Calculated properties

amorphous SiO2 with 4.1 OH per nm², carrying the product of Ru(chd)(CO)3 → Ru(chd)(CO)2* + CO, H2 adsorbed, A = 1.45 nm² per cell by ωB97M-V//r2SCAN+rVV10 (remark: not checked against measurements; one patch of a glass that a learned potential made; the precursor's own reaction is doubtful; the slab has a lower form) -> energy of molecular adsorption, with negative values meaning bound -0.03 eV
a shorted capacitor of tetragonal (P4mm) PbTiO3 (001) between SrO-ended SrRuO3(001) electrodes, 17 cation planes thick, ending in TiO2, cubic perovskite SrRuO3 strained to fit the film, abrupt single-domain model by PBEsol on r2SCAN+rVV10 geometries (remark: the same calculation in r2SCAN+rVV10 missed its lab check; sensitive to spin; carriers spilled into the film in r2SCAN+rVV10, so barriers and fields reflect a pinned band edge, not the interface; includes any change in the interface's bonding) -> ferroelectric modulation of the electron barrier height (polarisation away from minus towards the electrode) 1.28 eV
a (100) superlattice of rutile TiO2 and ZrO2, 1 and 1 cation planes in turn, stress-free, space group Cmc21, the ideal rutile cell's axes by PBEsol on r2SCAN+rVV10 geometries (remark: this method missed its lab check) -> optical relative permittivity parallel to a 5.78, relative permittivity at optical frequencies for E ∥ b 5.78, ε∞ along c 6.11
Si(111) with a full layer of H, one on each top Si atom, etch step (*Si)3SiH + Br2(g) → (*Si)2SiHBr + *SiBr (Br2 breaking the Si-Si back bond), surface area of 1.15 nm² per cell by transition-state theory on HSE06-D3(BJ)//r2SCAN+rVV10 (remark: r2SCAN+rVV10 missed its lab check on barriers; a lower path may exist) -> log10 of the reaction rate per free site (s⁻¹) from the gas at 1 Torr and 25 °C -10.4, log10 of the reaction rate per free site (s⁻¹) from the gas at 1 Torr and 250 °C -5.0, log10 of the reaction rate per free site (s⁻¹) from the gas at 1 Torr and 600 °C -2.0, log10 of the rate constant (s⁻¹) from the adsorbed state at 25 °C -5.5, log10 of the rate constant (s⁻¹) from the adsorbed state at 250 °C 2.2, log10 of the rate constant (s⁻¹) from the adsorbed state at 600 °C 6.3
bare Ru(0001), reaction RuO4 → RuO3* + O* at a full inhibitor layer of pivalic acid (bound by tBuCOOH → C5H9O2* + ½ H2; 3.8 per nm²), 1.57 nm² cell by rev-vdW-DF2//r2SCAN+rVV10 (remark: not checked against measurements; from a constrained structure, not a true saddle; its electronic state is in doubt; the inhibitors move aside, over an unknown barrier) -> transition-state level, with the zero of energy at the separated reactants -3.99 eV, reaction barrier from the adsorbed state 0.03 eV, change in transition-state energy due to the inhibitor (inhibited − uninhibited, most favorable site on each) 0.55 eV
wurtzite AlN with charge-compensating vacancies on 4.17% of cation sites and 4.17% of N sites, fully relaxed Al46N46 supercell, single-domain by r²SCAN -> piezoelectric coefficient e33 1.46 C/m2, piezoelectric coefficient e31 -0.54 C/m2, piezoelectric coefficient e15 -0.23 C/m2, e31,f -0.99 C/m2
reaction of H2O with Ge(OH)(GeH3)2(SiH3) in water to give GeH4 and Ge(OH)2(GeH3)(SiH3), 1 M undissociated species in pure water, implicit solvent only by ωB97M-V/C-PCM//B3LYP-D4 (remark: checked against only a few measurements) -> Gibbs free energy change for the reaction at 25 °C -12.3 kJ mol⁻¹
chlorine at the Σ19 (116)[1-10] symmetric tilt boundary of body-centered cubic Mo, best interstitial site found, one segregated atom per 0.61 nm² of boundary plane by r²SCAN (remark: this method missed its lab check) -> dopant or impurity segregation energy, bulk Mo substitutional site as zero (negative if trapped) -3.20 eV
body-centred cubic W(001) / Cl / body-centred cubic W(001) stack with Cl at 8.3 × 10¹⁴ cm⁻², bottom-up layer sequence, 0° between close-packed rows by LAK + Landauer transport (remark: the same calculation in r2SCAN missed its lab check on sharp joins of pure metals; an idealized interface) -> specific resistance (resistance × area) 2.08 fΩ m², mean reflection coefficient for electrons 61.7 %, area-normalised Landauer conductance, G/A 0.2971 ×10¹⁵ S/m²
W:HfO2, tetragonal P42/nmc, 12.5% cation-site substitution with 6.25% cation-site vacancies as charge compensation, 0 GPa, Hf26W4O64 quasirandom supercell, single configuration by r2SCAN+rVV10 (remark: not checked against measurements; the tetragonal cell is distorted, and is tetragonal only on average) -> short lattice constant of the pseudocubic cell 5.050 Å, intermediate pseudocubic lattice parameter 5.097 Å, length of the longest pseudocubic cell edge 5.142 Å
Al(111) slab, initially bare, with O surface coverage of 7.3 atoms per square nanometre, reaction 1/2 O2(g) → O(surface), surface area of 0.83 nm² per cell by rev-vdW-DF2//r2SCAN+rVV10 (remark: r2SCAN+rVV10 missed its lab check) -> average ΔE of reaction over the coverage range from zero to the present coverage -4.68 eV, mean energy of reaction for raising the coverage from 4.8 per nm² to this value -4.79 eV
isolated neutral Mg–Mg atom pair, unrestricted formalism, lowest electronic state obtained by scalar-relativistic ωB97M-V (remark: unlike r2SCAN's) -> excess of α over β electrons at an interatomic distance of 1.8 Å 0.00, excess of α over β electrons at an interatomic distance of 2 Å 0.00
O⁺ loss from the rearranged gas-phase ReO3H⁺ ion to give ReO2H by ωB97M-V//ωB97X-D3(BJ) (remark: not checked against measurements; a ground state's spin is unsure) -> ΔE_diss(0 K) 10.51 eV
gaseous AsH2Br, name: bromoarsine by ωB97M-V//ωB97X-D3(BJ) -> Br 4p contribution to the hole orbital after ionisation without geometry relaxation 57 %, As 4p contribution to the hole orbital after ionisation without geometry relaxation 27 %, As 4s contribution to the hole orbital after ionisation without geometry relaxation 8 %, H 1s contribution to the hole orbital after ionisation without geometry relaxation 7 %, RMS radius of the vertically ionized orbital 1.9 Å
third intermediate in the aqueous cleavage of the B-O bond of B(OH)F-OSi(OH)3 (a cluster model of borosilicate glass) by water, 3 further explicit waters, in pure water, associative path; at this point: adduct by B3LYP-D4/C-PCM -> d(B–O) for the bond to the leaving group 1.570 Å
the aqueous conversion of [Ce(C2O4)(H2O)6]⁺ (dodecahedral, doublet, ligand bound by 2 carboxyl O) to [Ce(C2O4)(H2O)7]⁺ (capped square antiprismatic, doublet, ligand bound by 2 carboxyl O), balanced by liquid water; ligand, in any protonation state: oxalate by PBE0-D3(BJ)/SMD//B3LYP-D4 with no outer waters (remark: not checked against measurements) -> standard Gibbs energy change at 25 °C 6.7 kJ mol⁻¹
short-circuited metal-ferroelectric-metal capacitor of P4mm BaTiO3(001) with IrO2-terminated SrIrO3(001) as the metal, 17 cation layers, BaO-terminated, cubic perovskite SrIrO3 strained to match the film, abrupt interfaces, single domain by PBEsol with a finer k-mesh on r2SCAN+rVV10 geometries (remark: the same calculation in HSE06 missed its lab check; a band edge is near the Fermi level in r2SCAN+rVV10, so carriers may spill into the film) -> electron Schottky barrier height with polarization pointing away from the interface 0.68 eV, electron injection barrier at the electrode to which the polarization points -0.03 eV, Φp (P pointing away from the interface) 1.12 eV, φBp at the interface where P points from the film into the electrode 1.83 eV
a single Cu adatom at a close-packed step, with Sb in every second site of its edge, of Cu(100) by RPBE (remark: the same calculation in r2SCAN+rVV10 missed its lab check on metal adatoms; the adatom is metastable, as it's lower once it enters or rearranges the surface; the added element's arrangement is assumed) -> adatom binding energy at the foot of the step, relative to the free atom (negative if bound) -2.685 eV
cleavage of the Ge–Ge bond in the Ge cluster model GeHF2-GeH3 by aqueous HF2⁻, 1 M etchant, 3 more waters treated explicitly, associative channel by ωB97M-V/SMD//B3LYP-D4 (remark: this method missed its lab check) -> electronic energy of the fourth transition state relative to the separated reactants (2 H transfers) 60.1 kJ/mol, relative electronic energy of the product complex (separated reactants set to zero) -56.0 kJ mol⁻¹
aqueous-phase conversion of [Ag(C3H4N2)(H2O)2]⁺ to [Ag(C3H4N2)(OH)] with release of H2O and H⁺, ligand, in any protonation state: imidazole by PBE0-D3(BJ)/SMD//B3LYP-D4 with no outer waters and a literature proton hydration energy (remark: the same calculation in ωB97M-V/SMD missed its lab check; the method's mean absolute error on like measurements is 4.1 log units) -> acid dissociation constant (pKa) at 25 °C 9.9
initially bare Si0.5Ge0.5(100), with buckled dimers (p(2×2)), after adsorbing 3.3 HCl per nm², removal of one surface atom as GeCl4(g), 1.23 nm² cell by r2SCAN+rVV10 (remark: not checked against measurements; an upper bound; one random arrangement of the alloy) -> minimum removal energy over the sites sampled, any ligands coming from the surface 8.05 eV
ferroelectric orthorhombic zirconium(IV) oxide, Sr substitutional on Zr (Sr_Zr), chemical potentials referenced to the elemental phases by rev-vdW-DF2 with HSE06 band edges (remark: not checked against measurements) -> midgap formation energy 3.63 eV, stable charge state q at midgap EF -2 e
MoF6(ads) → MoF5(ads) + F(ads) on Si-terminated tetragonal MoSi2(112) by harmonic transition-state theory on RPBE//rev-vdW-DF2 (remark: the saddle is mainly another motion than the bond's breaking) -> log10 of the rate constant of the forward reaction in s⁻¹ at 200 °C 8.5, log10 of the rate constant of the forward reaction in s⁻¹ at 300 °C 9.2, log10 of the rate constant of the forward reaction in s⁻¹ at 400 °C 9.7, log10 of the reverse rate constant in s⁻¹ at 300 °C, per site at unit coverages 2.5, reactive sticking coefficient at 300 °C (log10) 0.0
Te–La pair (neutral atoms, isolated), most stable electronic state found, E = 0 for the dissociated atoms by scalar-relativistic CCSD(T) (remark: not checked against measurements) -> pair potential V(r) at r = 0.9 Å 510.8 eV, pair potential V(r) at r = 1 Å 334.5 eV, pair potential V(r) at r = 1.1 Å 226.4 eV, pair potential V(r) at r = 1.2 Å 157.5 eV, pair potential V(r) at r = 1.3 Å 110.9 eV, pair potential V(r) at r = 1.4 Å 78.08 eV